{"formula": "GaFeMn", "sg": "I4mm, no. 107", "xc": "PBEsol", "single-crystal elastic constant C12 [GPa]": 75.70, "single-crystal elastic constant C13 [GPa]": 147.9, "single-crystal elastic constant C33 [GPa]": 240.6, "single-crystal elastic constant C44 [GPa]": 145.7, "maximum local spin moment [μ_B]": 0.767, "Voigt-Reuss-Hill Poisson ratio ν_VRH": 0.249}
{"formula": "AuPd3Fe2(110) slab", "sg": "P4/mmm, no. 123", "case": "5.8 Å film", "xc": "LDA", "remark": "doubtful: it includes the strain energy of another functional's geometry", "E_surf [J m⁻²]": 2.26}
{"formula": "B2 cobalt monosilicide", "case": "point defect Mn_Co, 1 in 16", "xc": "MS-B86bl", "remark": "doubtful: it includes the strain energy of another functional's geometry", "substitution energy [eV]": -0.22}
{"formula": "Mn2GdSi2(100) slab", "sg": "I4/mmm, no. 139", "case": "5.8 Å film", "xc": "HSE03", "remark": "doubtful", "workfunction [eV]": 4.00}
{"formula": "Ir5Sc6Mg", "sg": "Immm, no. 71", "xc": "PBEsol", "Debye temperature from elastic constants [K]": 335.6}
{"formula": "GaKPH", "sg": "P3m1, no. 156", "xc": "HISS", "single-crystal elastic constant C44 [GPa]": 24.83, "Voigt-Reuss-Hill Poisson ratio ν_VRH": 0.219}
{"formula": "SnSrS2(100) slab", "sg": "P21/m, no. 11", "case": "8.4 Å film", "xc": "vdW-DF2", "theoretical energy band gap [eV]": 1.39}
{"formula": "CoYF5", "sg": "C2/c, no. 15", "xc": "SOGGA", "maximum local spin moment [μ_B]": 2.690}